Compound & System & Method & Remark & Result \\
\hline
α-cristobalite SiO2(101) with 4.9 Cl per nm² & etch step (*O)3SiCl + HF(g) + HF(g) → (*O)3SiF + HCl(g) + HF(g) (HF replacing Cl, with a second HF as the proton's relay), 1.63 nm² cell & r2SCAN+rVV10 & - & highest occupied level of the slab (before the step, relative to vacuum) -8.57 eV; lowest unoccupied level of the slab (before the step, relative to vacuum) -1.77 eV; change in the cell's outward dipole (at the transition state, from the surface before the step) 0.20 e Å \\
β-Si3N4(0001) surface with OH and NH densities of 6.0 and 6.0 nm⁻², respectively & 1.50 nm² supercell & r2SCAN+rVV10 & one edge is a state of the slab's back; the slab has a lower form & highest occupied level of the slab (relative to vacuum) -6.61 eV; lowest unoccupied level of the slab (relative to vacuum) -1.92 eV \\
H-terminated Si(110) (one H per surface Si atom) & etch step (*Si)(*SiH)SiF2 + HF(g) + NH3(g) → (*SiH)SiF3 + *SiH + NH3(g) (HF breaking the Si-Si back bond, with NH3 as the proton's relay; once the site has reacted with 1 HF), 1.25 nm² surface cell & r2SCAN+rVV10 & its k-points omit Γ, so the gap may be too wide & highest occupied level of the slab (before the step, relative to vacuum) -5.50 eV; lowest unoccupied level of the slab (before the step, relative to vacuum) -3.45 eV; highest occupied level of the slab (after the step, with any gaseous product gone, relative to vacuum) -5.77 eV; lowest unoccupied level of the slab (after the step, with any gaseous product gone, relative to vacuum) -3.66 eV \\